First-principles data

[DFT (r2SCAN)] hexagonal Si3N4 [P6_3/m], decohesion at a (10-10) layer of interstitial hydrogen atoms, structure type: β-Si3N4, 4.53 H/nm² = 1 per in-plane primitive cell, net cell charge: 0, interlayer distance at cut: 1.24 Å, termination: Si on both sides (remark: the guest affects this cut only indirectly): traction at a rigid opening displacement of 0.25 Å = 49.4 GPa, traction at a rigid opening displacement of 0.45 Å = 56.4 GPa, traction at a rigid opening displacement of 0.65 Å = 53.1 GPa, traction at a rigid opening displacement of 0.9 Å = 44.5 GPa, traction at a rigid opening displacement of 1.4 Å = 21.7 GPa, traction at a rigid opening displacement of 2.2 Å = 5.16 GPa
[DFT (r2SCAN)] cubic Cu [Fm-3m], decohesion at a (111) layer of sulfur atoms substituting for copper, 1 S per 3 primitive in-plane unit cells (planar density 6.03 × 10¹⁴ cm⁻²), electrically neutral cell, fracture plane between layers initially 2.06 Å apart: traction at a rigid opening displacement of 0.25 Å = 10.1 GPa, traction at a rigid opening displacement of 0.45 Å = 11.8 GPa, traction at a rigid opening displacement of 0.65 Å = 11.3 GPa, traction at a rigid opening displacement of 0.9 Å = 9.66 GPa, traction at a rigid opening displacement of 1.4 Å = 5.79 GPa, traction at a rigid opening displacement of 2.2 Å = 1.96 GPa